{"formula": "Si: silicon with 1 In and 2 Si added, in charge state +2, structure 80dcde", "xc": "PBEsol", "E_rel (start = 0) [eV]": 1.17}